DFT results

crystal & case & theory & remark & isotropic hyperfine parameter a(⁶⁹Ga) [MHz] & ⁶⁹Ga anisotropic hyperfine parameter b (A∥ = a + 2b) [MHz] \\
\hline
GaN (gallium nitride) & calcium-on-gallium substitution adjacent to a phosphorus-on-nitrogen substitution, charge 0, spin 1/2, about C3v symmetry, nucleus: Ga with 4 N at 1.94 to 1.95 Å, 4.48 Å from the atom with the most spin, mean of 6 alike & DD-PBE0 on HSE06 geometries & the isotropic part lacks core polarization & -6.93 & 1.21 \\